Simulation summary

PBEsol+U run on delafossite ScCuO2 (R-3m), +3% biaxial strain in the (0001) plane finished: m_e* = 0.80 mₑ